- In4GeS3 [I4/mmm]: HSE06 (remark: doubtful: it includes the strain energy of another functional's geometry) formation energy -0.3 eV atom⁻¹
- Pt2SnTiSe8 [Cm], sheet, 1-layer slab: r2SCAN+D3(BJ) formation energy -0.5 eV atom⁻¹
- NiRuSrO6 [P312]: r2SCAN formation energy -1.5 eV atom⁻¹
- AlWO4 [C2/m]: LDA (remark: doubtful: it includes the strain energy of another functional's geometry) formation energy -2.9 eV atom⁻¹
- WRe4Ta2 [C2/m]: PET-OMAD-S (machine-learned potential) formation energy -0.1 eV atom⁻¹
- ordered Hf0.5Zr0.5Sb0.5As0.5 [P-3m1]: rev-vdW-DF2 (remark: doubtful: it includes the strain energy of another functional's geometry) formation energy -0.9 eV atom⁻¹
- Mn2ZnGa [Fm-3m]: HSE06 (remark: doubtful: it includes the strain energy of another functional's geometry) formation energy -0.1 eV atom⁻¹
- U2SbN2 [I4/mmm]: PBEsol formation energy -1.2 eV atom⁻¹
- KRb3Al4As4O2 [P1]: mBEEF (remark: doubtful: it includes the strain energy of another functional's geometry) formation energy -1.3 eV atom⁻¹
- Mn8N [Fm-3m]: PBEsol (remark: doubtful) formation energy -0.2 eV atom⁻¹
- Cr3VZr2Nb6 [Cmmm]: PBEsol formation energy 0.1 eV atom⁻¹
- Pt3Ti3ScY2 [Amm2]: rev-vdW-DF2 (remark: doubtful: it includes the strain energy of another functional's geometry) formation energy -0.8 eV atom⁻¹